DFT results

When an O atom (bonded to 1 In and 2 Ga; to 1 In, 2 Ga and 1 Zn without the defect; 2.37 Å from the defect) at an O vacancy (charge +2; the missing O was bonded to 1 In and 2 Ga; nearest metals Ga at 2.0 Å, In at 2.0 Å, Ga at 3.0 Å, Ga at 3.1 Å and Ga at 3.5 Å) in amorphous 2:3:1 indium-gallium-zinc oxide is calculated with r2SCAN meta-GGA (remark: such values missed their lab check; a learned potential made the glass; the sign means little, as η is near 1), the ¹⁷O quadrupolar coupling constant C_Q is 4.98 MHz and the quadrupolar asymmetry is 0.94.